CaV2O4 (space group P2_1, monoclinic)
functional: r2SCAN+U
shear modulus: 59 GPa
Young's modulus: 152 GPa

zirconium oxysulfide (space group P2_13, cubic)
functional: r2SCAN+rVV10
shear modulus: 59 GPa
Young's modulus: 157 GPa

K2GeH2 (space group P2_1/m, monoclinic)
functional: r2SCAN meta-GGA
shear modulus: 10 GPa
Young's modulus: 25 GPa

Gd2Ti2O7 (space group Fd-3m)
functional: r2SCAN+U
shear modulus: 107 GPa
Young's modulus: 273 GPa